## Mo$_{3}$CrN$_{4}$ [P-3m1, #164], neutral interstitial oxygen ($\mathrm{O_{i}}$), 32-atom simulation cell
DFT (PBE) results
remark: doubtful
maximum host-atom displacement Δr$_{max}$: 0.464 Å

## Cd2PI [P3m1], neutral P interstitial, 36-atom cell
DFT (PBEsol) results
maximum host-atom displacement Δr$_{max}$: 1.958 Å

## ordered Hf$_{0.5}$Zr$_{0.5}$N [P-1, #2], neutral interstitial hydrogen ($\mathrm{H_{i}}$), 32-atom simulation cell
DFT (PBE) results
maximum host-atom displacement Δr$_{max}$: 0.117 Å

## La4Sb3 [I-43d], neutral B interstitial, 28-atom cell
DFT (PBEsol) results
maximum host-atom displacement Δr$_{max}$: 0.276 Å

## Hf2ZrTiO8 [P-42m], neutral O interstitial, 24-atom cell
DFT (PBEsol) results
maximum host-atom displacement Δr$_{max}$: 0.651 Å

## ordered Hf$_{0.5}$Zr$_{0.5}$S$_{2}$ [P-3m1, #164], neutral hafnium self-interstitial ($\mathrm{Hf_{i}}$), 24-atom simulation cell
PBE+D3(BJ) results
maximum host-atom displacement Δr$_{max}$: 0.162 Å

## rocksalt MgO, neutral oxygen self-interstitial ($\mathrm{O_{i}}$), 54-atom simulation cell
DFT (PBE) results
maximum host-atom displacement Δr$_{max}$: 0.705 Å

## FeB-type TiSi [Pnma, #62], neutral titanium self-interstitial ($\mathrm{Ti_{i}}$), 32-atom simulation cell
DFT (PBE) results
maximum host-atom displacement Δr$_{max}$: 2.234 Å

## zincblende Si$_{0.5}$Ge$_{0.5}$, neutral interstitial hydrogen ($\mathrm{H_{i}}$), 32-atom simulation cell
DFT-LDA results
maximum host-atom displacement Δr$_{max}$: 0.494 Å

## rocksalt ScN, neutral interstitial fluorine ($\mathrm{F_{i}}$), 32-atom simulation cell
DFT (PBE) results
maximum host-atom displacement Δr$_{max}$: 0.284 Å

## Ge [R-3m, #166], neutral interstitial fluorine ($\mathrm{F_{i}}$), +2% biaxial strain in the (111) plane, 32-atom supercell
DFT (PBE) results
maximum host-atom displacement Δr$_{max}$: 0.060 Å

## HfZrTi$_{2}$O$_{8}$ [I-4, #82], neutral oxygen vacancy ($\mathrm{V_{O}}$) (site 2 of 2), 24-atom simulation cell
DFT (PBE) results
maximum host-atom displacement Δr$_{max}$: 0.208 Å

## CsMnSb [P4/nmm, #129], neutral interstitial boron ($\mathrm{B_{i}}$), 24-atom simulation cell
DFT (PBEsol) results
maximum host-atom displacement Δr$_{max}$: 0.460 Å

## Pb3CdTe4 [R-3m], neutral Te interstitial, 32-atom cell
DFT (PBEsol) results
maximum host-atom displacement Δr$_{max}$: 1.409 Å

## hexagonal TiB$_{2}$, neutral interstitial nitrogen ($\mathrm{N_{i}}$), 24-atom simulation cell
r2SCAN meta-GGA results
maximum host-atom displacement Δr$_{max}$: 0.139 Å

## Si$_{4}$N$_{4}$SeO [Cm, #8], neutral nitrogen self-interstitial ($\mathrm{N_{i}}$), 30-atom simulation cell
DFT (PBEsol) results
maximum host-atom displacement Δr$_{max}$: 0.463 Å